Calculated properties

transition-state theory on HSE06-D3(BJ)//r2SCAN+rVV10 predicts that the etch step (*CH2)SiF(CH3)2 + HF(g) → *CH3 + SiF2(CH3)2(g) (HF breaking the last Si-C back bond) on α-cristobalite SiO₂ cut along the (101) plane and hydroxylated to 4.9 Q³ Si–OH groups per nm² (1.63 nm² cell) (remark: r2SCAN+rVV10 missed its lab check on barriers) has a log10 of the rate of crossing the barrier in s⁻¹ (from the gas at 1 Torr, per free site, 25 °C) of -18.7, a log10 of the rate of crossing the barrier in s⁻¹ (from the gas at 1 Torr, per free site, 250 °C) of -9.5, a log10 of the rate of crossing the barrier in s⁻¹ (from the gas at 1 Torr, per free site, 600 °C) of -4.5, a log10 of the rate constant of crossing the barrier in s⁻¹ (from the adsorbed state, 25 °C) of -13.5, a log10 of the rate constant of crossing the barrier in s⁻¹ (from the adsorbed state, 250 °C) of -2.3 and a log10 of the rate constant of crossing the barrier in s⁻¹ (from the adsorbed state, 600 °C) of 3.6.

ωB97M-V/SMD//B3LYP-D4 gives the aqueous cleavage of the Ge-O bond of Ge(GeH3)3-OGeH3 (a cluster model of germanium's native oxide) by H2O2 (keeping its O-O bond) (3 further explicit waters, etchant at 1 mol/L, an alternative to the lowest path found, associative path) (remark: this method missed its lab check; rough, as a constrained structure stands in for a saddle) a Gibbs energy barrier at 25 °C (largest rise from the reactants or any minimum reached first) of 109.6 kJ/mol.

LC-ωPBE-D3(BJ)/SMD//B3LYP-D4 predicts that the reaction of HF with Si(GeH₃)(OH)₂–GeH₃ (model compound for SiGe) that cleaves the Si–Ge linkage in aqueous solution (1 further explicit water, etchant at 1 mol/L, associative path) (remark: this method missed its lab check; the change with temperature is unreliable; ωB97M-V's barriers for Ge and SiGe are far above those from measured etch rates) has a log10 of the Eyring rate per bond in s⁻¹ (80 °C, 1 mol/L of etchant) of -2.2.

RPBE at r2SCAN's lattice gives Si on the P site (SiP) in ZB InP (charge -1, Td symmetry, local vibrational mode: the only one, 3-fold degenerate) a harmonic wavenumber (64-site cell, one k-point) of 367 cm-1.

r2SCAN on HSE06 geometries predicts that the Nb–In complex (NbHf–InHf) in m-HfO₂ (charge +1, spin 1/2, about C1 symmetry, nucleus: O with 2 Hf at 2.14 to 2.23 Å and 1 In at 2.21 Å, with the most spin) (remark: in a test radical the isotropic part was over 25% off the all-electron value) has an isotropic ¹⁷O hyperfine coupling a of -84.4 MHz and an axial ¹⁷O hyperfine coupling b (A∥ = a + 2b) of -106 MHz.

r2SCAN+rVV10//rev-vdW-DF2 predicts that the reaction Al(C2H5)2(acac)* → Al(C2H5)(acac)* + C2H5* on Al/Ru-terminated RuAl(110) (acac: acetylacetonate) (remark: this method puts whole depositions too far uphill; the slab's lower magnetic state isn't used) has a reaction energy (each species adsorbed separately) of -0.55 eV.

HSE06 hybrid DFT gives substitutional Au (AuGe) in diamond-cubic Ge (at the measured lattice, charge 0, spin 1/2, about Cs symmetry, nucleus: Ge with 4 Ge at 2.44 to 2.45 Å, 2.44 Å from the atom with the most spin, mean of 2 alike) (remark: sensitive to the k-mesh; rough, as it's sensitive to the k-mesh; the isotropic part lacks core polarization) an isotropic ⁷³Ge hyperfine coupling a of -6.22 MHz and an axial ⁷³Ge hyperfine coupling b (A∥ = a + 2b) of -2.38 MHz.

GGA-PBEsol predicts that the solute element Mn at the (110)-oriented free surface of cubic W (Im3̄m) (unreconstructed, with the step along [1-11], on the vicinal (5 4 -1) surface with terraces 11.6 Å wide, one Mn per 8.2 Å of step, with Mn attached to the step as an adatom) has a magnetic moment of Mn of 3.4 μB.

rev-vdW-DF2 on r2SCAN+rVV10 geometries gives one He atom in a-GeSe₂ (at one cell's lowest site, centred 3.45 Å from the nearest atom of the undisturbed glass, closest contact He to Se 3.47 Å) (remark: not checked against measurements; a learned potential made the glass) a solution energy (from the free gas, negative if bound) of -0.03 eV.

TASK gives an As vacancy near the interface of pseudomorphic In0.5Ga0.5As on InP(001) (0.8 Å into the In0.5Ga0.5As from interface 1, at a site bonded to 1 Ga + 3 In) (remark: one site in one model; the same calculation in HSE06 missed its lab check) an effective correlation energy U (charge +2) of -0.44 eV, an effective correlation energy U (charge +1) of 1.25 eV and an effective correlation energy U (charge 0) of -0.03 eV.

r2SCAN meta-GGA gives interstitial O near the interface of amorphous La2O3 on amorphous SiO2 (1.8 Å into the amorphous La2O3 from interface 1, bonded to 4 La at charge +2, bonded to 4 La at charge -2) (remark: one site in one model; shallow levels aren't counted; includes a wider rearrangement of the stack; the defect moves or rebonds away from this site; its depth differs with its charge) a stable charge with the Fermi level at the VBM of amorphous La2O3 of 2 e and a stable charge with the Fermi level at the CBM of amorphous La2O3 of -2 e.

PW6B95-D3(BJ)//ωB97X-D3(BJ) gives the gas-phase protonolysis ZnCl₂ + (CH₃)₃CNH₂ → Zn((CH₃)₃CNH)Cl + HCl a reaction enthalpy at 298 K of 103.3 kJ/mol.

r2SCAN-D4/SMD//B3LYP-D4 predicts that the aqueous cleavage of the Si-O bond of Si(OH)2F-OH by F⁻ with NH4⁺ (3 further explicit waters, etchant at 1 mol/L, its parts already together, associative path) (remark: this method missed its lab check) has a Gibbs energy barrier at 25 °C (largest rise from the reactants or any minimum reached first) of 46.6 kJ/mol and a log10 of the Eyring rate per bond in s⁻¹ (25 °C, 1 mol/L of preassociated etchant) of 4.6.

r2SCAN+rVV10 gives the reaction Al(CH3)3(g) → Al(CH3)2* + CH3* (dissociative adsorption; Al(CH3)2 goes to the Al rest atom and CH3 to the Al adatom) at an adatom and the nearest rest atom (bare Al and bare Al) on otherwise bare AlN(0001) with a 2x2 array of Al adatoms (1.00 nm² cell) a zero-point correction to the adsorption energy before reaction of -0.01 eV.

r2SCAN+rVV10//rev-vdW-DF2 predicts that the reaction Rh(cod)(Cp)* → Rh(Cp)* + cod* on Rh(211) (cod: 1,5-cyclooctadiene) (remark: the same calculation in rev-vdW-DF2 missed its lab check; an adsorbate's ring lies on the surface, and has nearly left its metal; DFT didn't follow the whole path; the slab's lower magnetic state isn't used) has an activation barrier from the adsorbed reactant of 0.47 eV.

HISS gives a Si dangling bond (backed by three Si, a centre of the Pb family) near the interface of SiO₂ on Si₀.₇₅Ge₀.₂₅(110) strained to the silicon lattice (0.7 Å into the Si0.75Ge0.25 from interface 2, total charge -1, reaction: Si-H + H in a bond of the channel → bare Si + H2) (remark: one path at one site in one model; the bonds that change differ from those named; the same calculation in HSE06 missed its lab check) a reaction energy (final less initial state) of -0.19 eV.